SrBeSbH [P3m1], uniaxially strained by +1.5% along [0001] | DFT-r2SCAN | energy relative to the unstrained cell 1.000 meV/atom | uniaxial stress, positive in tension 1.123 GPa
FeGa2Te4 [P-42m], -3.6% uniaxial strain along [001] | HISS (remark: not the ground state) | largest spin moment on one atom 3.659 μB | energy relative to the unstrained cell 5.020 meV/atom | uniaxial stress, positive in tension -1.416 GPa
MgHf2O5 [Cmcm] | DFT-r2SCAN | static dielectric constant 11.7
copper aluminum sulfide (CuAlS$_{2}$) [P6$_{3}$/mmc] | DFT-r2SCAN | static dielectric constant 9.2; vs observed: CuAlS2 (I-42d): static permittivity = 7
Mo$_{2}$Ga [I4/mmm] | DFT-HSE06 | calculated band gap 0.00 eV
Ga$_{4}$CN$_{2}$O [I$\bar{4}$2m], lattice parameters set to Al$_{4}$CN$_{2}$O values | DFT-HSE06 | calculated band gap 3.31 eV
YbPdLi$_{4}$ [F$\bar{4}$3m] | DFT-PBEsol | lowest optical phonon at the zone centre (negative if imaginary) -39.86 cm⁻¹
SrCaYAgSe$_{4}$ [P2/m] | DD-r2SCANH | calculated band gap 2.28 eV
iridium palladium nickel silicide (IrPdNi2Si2) [P4mm, No. 99] | r2SCAN+SOC | calculated band gap 0.00 eV
BeZn$_{2}$STe$_{2}$ [P6$_{3}$mc], ε$_{biax}$ = -1.5% in the (11$\bar{2}$0) plane | DFT-r2SCAN | volume 23.1 Å³/atom
Au2Cu3AgIn2 [C222] | DFT-HSE06 | volume 16.5 Å³/atom
delta-Pd2Al3 [P-3m1] | DFT-r2SCAN | lattice constant a 4.211 Å | lattice constant c 5.176 Å | density 6.138 g/cm³ | mean distance to the nearest neighbour 2.536 Å | shortest distance from Al to its first shell of neighbours 2.529 Å | longest distance from Al to its first shell of neighbours 3.045 Å; vs observed: a = 4.216, c = 5.166 Å (hexagonal, X-ray diffraction), density = 6.132 g/cm³ (X-ray)